DFT results

Calculations on initially clean beta-Si₃N₄(101̄0) after adsorption of 2.3 × 10¹⁴ HCl molecules/cm² (periodic surface cell, 1.32 nm² in area) with r²SCAN+rVV10 (remark: a rebuilt layer, which a real surface needn't reach) yield a Bader charge state (average net charge) of newly added Cl attached to 1 Si of -0.79 e and a mean bonded Cl-Si interatomic distance, added Cl attached to 1 Si of 2.043 Å. With r²SCAN+rVV10, we obtain for H-covered Ru(0001) at a coverage of 7.9 H atoms/nm², starting from the clean surface (periodic surface cell, 0.76 nm² in area) an average Bader partial charge on added H in an fcc hollow with 3-fold Ru coordination of -0.28 e and an average distance between an added H atom in an fcc hollow and its 3 bonded Ru neighbors of 1.888 Å.